{"formula": "Al2RuMo5", "sg": "No. 115", "case": "+1.6% biaxial strain in the (110) plane, other dimensions held", "xc": "PBEsol", "remark": "doubtful", "DOS within ~0.2 eV of EF [states/eV per atom]": 0.613}